DFT results

At the HSE06 level, a (010)-oriented film of TiRu3Al2 (about 13 Å thick ({110} on the underlying cubic axes), with Ga for the outermost Al) shows a computed band gap of 0.00 eV.
According to r2SCAN+SOC, TaMoRuPt [Pmmm] has a computed band gap of 0.00 eV.
According to r2SCAN, hexagonal Ca2RhZn3(10-10) [P63/mmc, no. 194] (4.6 Å film) has a computed band gap of 0.00 eV.
According to r2SCAN+rVV10, C14 TiCr2(10-10) (4.2 Å film) has a computed band gap of 0.00 eV.
According to HSE06+D3, an atomically thin sheet of monoclinic BiSbS3 [C2/m, no. 12] (2 layers) has a computed band gap of 1.79 eV.
According to PBEsol+DMFT, Mn2ZrGe2 [I4/mmm] has a computed band gap of 0.00 eV.
According to HSE06, tetragonal NiCu2Si [I-4m2, no. 119] has a computed band gap of 0.00 eV.
At the r2SCAN level, orthorhombic MgRhIn2(001) [Cmcm, no. 63] (16.8 Å film) shows a computed band gap of 0.00 eV.